First-principles data

LDA on r2SCAN+rVV10 geometries run on a free-standing (-111) film of 5 cation layers cut from monoclinic (P21/c) HfO2, with 1 HF taken up on each face per 44 Å² cell (remark: not checked against measurements) finished: specific surface energy (mean of both faces, relative to the crystal and free HF at 0 K) = 0.56 J/m², relative energy (references: bulk monoclinic P21/c and free HF, 0 K) = 152.9 meV per cation, energy of adsorption on the initially bare film, per HF (negative when energetically favoured) = -2.267 eV
HSE06 on r2SCAN geometries run on low-density non-crystalline InGaZnO4 (mass density 5.53 g/cm³), In atom (neighbours O at 2.08, 2.12, 2.15, 2.22 and 2.31 Å; H at 1.91 Å; nearest metal Zn at 3.12 Å; 1.91 Å from the defect) at an O vacancy holding two H (charge +2; as one H on metal and a hydroxyl; the missing O was bonded to 4 In; nearest metals In at 2.3 Å, In at 2.3 Å, In at 2.3 Å, In at 2.6 Å and Ga at 3.6 Å) (remark: such values missed their lab check, which had only other elements; a learned potential made the glass) finished: ¹¹⁵In NQCC (C_Q) = -189 MHz, quadrupolar asymmetry parameter ηQ = 0.47